At the DFT-r2SCAN level, Zn2GeO4 (space group P4122) shows an optical dielectric constant calculated with r2SCAN of 3.94.
According to DFT-r2SCAN, RbBe<sub>2</sub>(BO<sub>3</sub>)F<sub>2</sub> (space group R32, No. 155) has an optical dielectric constant calculated with r2SCAN of 2.16.
According to DFT-r2SCAN, BaNbSbO<sub>6</sub> (space group Pc, No. 7) has an optical dielectric constant calculated with r2SCAN of 4.43.
At the DFT-r2SCAN level, Mg3AsBr3 (space group Pm-3m) shows an optical dielectric constant calculated with r2SCAN of 4.95.
At the DFT-r2SCAN level, Cs<sub>2</sub>AgSbCl<sub>6</sub> double perovskite (space group Fm-3m, No. 225) shows an optical dielectric constant calculated with r2SCAN of 4.22.
At the DFT-r2SCAN level, the sodium zinc fluoride NaZnF<sub>3</sub> (space group R3c, No. 161) shows an optical dielectric constant calculated with r2SCAN of 2.16.
At the DFT-r2SCAN level, ZnBe(SeCN)<sub>4</sub> (space group P2<sub>1</sub>, No. 4) shows an optical dielectric constant calculated with r2SCAN of 3.08.
According to DFT-r2SCAN, the strontium tungsten oxide Sr<sub>3</sub>WO<sub>6</sub> (space group P2<sub>1</sub>/c, No. 14) has an optical dielectric constant calculated with r2SCAN of 3.91.